Calculated properties

According to DFT-PBEsol, ScAlN2 (P-4m2) (+1% biaxial strain in the (110) plane) has a strain energy of 1.059 meV/atom and an avg. in-plane stress (+ = tension) of 1.411 GPa.

At the DFT (r2SCAN) level, trigonal SrBeSbH (P3m1) (under uniaxial strain of -3% in the [0001] direction) shows a strain energy of 4.355 meV/atom and a uniaxial stress (+ tensile, − compressive) of -2.421 GPa.

At the DFT-PBEsol level, rhombohedral NaAg₂ScCl₆ (R3̄) (under uniaxial strain of +2% in the [11̄00] direction) shows a strain energy of 0.750 meV/atom and a uniaxial stress (+ tensile, − compressive) of 0.518 GPa.

According to PET-OMat-S (machine-learned potential), cubic AcSCl (F4̄3m) ((111)-plane biaxial strain: -0.5%) has a strain energy of 0.313 meV/atom and an avg. in-plane stress (+ = tension) of -0.342 GPa.

According to r²SCAN+D3(BJ), trigonal Hf₂TaSe₃Te₃ (P3m1) (under biaxial strain of -4.5% in the (0001) plane, other dimensions fixed) has a strain energy of 46.83 meV/atom and an avg. in-plane stress (+ = tension) of -6.728 GPa.

At the DFT (r2SCAN) level, NaLa2TaO6 (P21/c) (+2.25% shear strain between [010] and [100]) shows a strain energy of 1.235 meV/atom and a shear stress of 1.268 GPa.

At the DFT-PBEsol level, monoclinic NaSr₂AcTe₂Se₂ (P2/m) (under uniaxial strain of +2% in the [010] direction) shows a strain energy of 2.291 meV/atom and a uniaxial stress (+ tensile, − compressive) of 1.127 GPa.

At the BEEF-vdW level, B4 MgSe ((112̄0)-plane biaxial strain: +0.75%) shows a strain energy of 0.658 meV/atom and an avg. in-plane stress (+ = tension) of 0.535 GPa.